Simulation summary

With HISS, we obtain for V_O–F complex near the a-HfO$_2$/a-In$_2$O$_3$ interface (z = 1.0 Å into amorphous HfO$_2$, with z = 0 at interface 1) (remark: one site in one model; shallow levels aren't counted) a stable charge state across the a-In$_2$O$_3$ band gap of 1 e.